{"formula": "TaPtSi2", "sg": "Pmn21", "case": "(100) surface, 5.2 Å film", "xc": "DFT (PBE)", "density of states within about 0.2 eV of the Fermi level [states/eV per atom]": 0.529}
{"formula": "S-phase MgCuAl₂", "case": "(001) face, 3.6 Å film", "xc": "DFT-LDA", "density of states within about 0.2 eV of the Fermi level [states/eV per atom]": 0.819}
{"formula": "WGeSi", "sg": "I4mm", "xc": "WC", "density of states within about 0.2 eV of the Fermi level [states/eV per atom]": 0.181, "mean Fermi velocity [10⁵ m/s]": 4.749}
{"formula": "2H-NbS₂", "sg": "P6₃/mmc", "case": "sheet, 2 layers", "xc": "optB88-vdW", "density of states within about 0.2 eV of the Fermi level [states/eV per atom]": 0.913}
{"formula": "L12 TiNi₃", "sg": "Pm-3m", "case": "(111) face, 8.2 Å film", "xc": "DFT-LDA", "density of states within about 0.2 eV of the Fermi level [states/eV per atom]": 0.912}
{"formula": "TaSTe", "sg": "R3m", "case": "sheet, 3 layers", "xc": "LDA (VWN)", "density of states within about 0.2 eV of the Fermi level [states/eV per atom]": 0.997}
{"formula": "Ti₂MoAl", "sg": "Fm-3m", "case": "(110) face, 8.9 Å film", "xc": "DFT (PBE)", "density of states within about 0.2 eV of the Fermi level [states/eV per atom]": 1.030}
{"formula": "TaGe2", "sg": "P6222", "case": "(0001) surface, 11.2 Å film", "xc": "rev-vdW-DF2", "density of states within about 0.2 eV of the Fermi level [states/eV per atom]": 0.716}
{"formula": "ScSb", "case": "(001) film, about 12 Å thick, with Lu for the outermost Sc", "xc": "DFT (PBEsol)", "density of states within about 0.2 eV of the Fermi level [states/eV per atom]": 0.196}
{"formula": "CoAgAl₄", "sg": "R-3m", "xc": "AM05", "density of states within about 0.2 eV of the Fermi level [states/eV per atom]": 0.501}
{"formula": "1T-TiSe₂", "case": "sheet, 5 layers", "xc": "r²SCAN+D3(BJ)", "density of states within about 0.2 eV of the Fermi level [states/eV per atom]": 0.222}
{"formula": "PbBi", "sg": "Fm-3m", "case": "(001) face, 6.4 Å film", "xc": "RPBE", "remark": "doubtful", "density of states within about 0.2 eV of the Fermi level [states/eV per atom]": 0.612}
{"formula": "Mn₃Sn", "sg": "P6₃/mmc", "xc": "DFT-LDA", "remark": "doubtful", "density of states within about 0.2 eV of the Fermi level [states/eV per atom]": 0.989, "spin polarisation near the Fermi level [%]": 2.08}
{"formula": "Pd", "sg": "Fm-3m", "case": "(111) surface, 13.4 Å film", "xc": "DFT (PBEsol)", "density of states within about 0.2 eV of the Fermi level [states/eV per atom]": 2.215}
{"formula": "Zr3N2", "sg": "R-3c", "case": "(0001) surface, 5.2 Å film", "xc": "DFT (PBE)", "density of states within about 0.2 eV of the Fermi level [states/eV per atom]": 1.068}
{"formula": "NbC", "sg": "F-43m", "xc": "DFT-LDA", "density of states within about 0.2 eV of the Fermi level [states/eV per atom]": 0.505, "mean Fermi velocity [10⁵ m/s]": 5.293}
{"formula": "In", "sg": "Im-3m", "case": "(110) face, 5.4 Å film", "xc": "LDA (VWN)", "remark": "doubtful", "density of states within about 0.2 eV of the Fermi level [states/eV per atom]": 0.706}
{"formula": "Nb₂C", "case": "(10-10) film, about 8 Å thick", "xc": "DFT-LDA", "density of states within about 0.2 eV of the Fermi level [states/eV per atom]": 0.850}
{"formula": "FeCoB", "sg": "Fmmm", "case": "(110) surface, 5.3 Å film", "xc": "DFT (PBEsol)", "density of states within about 0.2 eV of the Fermi level [states/eV per atom]": 0.898, "spin polarisation near the Fermi level [%]": -43.75, "largest spin moment on one atom [μB]": 2.658}
{"formula": "Nb₂AsP", "sg": "Imm2", "case": "(010) face, 5.1 Å film", "xc": "DFT (PBE)", "density of states within about 0.2 eV of the Fermi level [states/eV per atom]": 0.965}
{"formula": "MoSi₂C₃", "sg": "Imm2", "case": "(010) face, 9.6 Å film", "xc": "DFT (PBE)", "density of states within about 0.2 eV of the Fermi level [states/eV per atom]": 0.350}
{"formula": "Pd2Ga", "sg": "Pnma", "case": "(001) surface, 15.6 Å film", "xc": "DFT (PBEsol)", "density of states within about 0.2 eV of the Fermi level [states/eV per atom]": 0.396}
{"formula": "MoCo2B4", "sg": "Immm", "case": "(100) surface, 6.0 Å film", "xc": "DFT (PBE)", "density of states within about 0.2 eV of the Fermi level [states/eV per atom]": 0.507}
{"formula": "YNbPd", "sg": "I4mm", "case": "(110) surface, 11.4 Å film", "xc": "DFT-LDA", "density of states within about 0.2 eV of the Fermi level [states/eV per atom]": 1.066}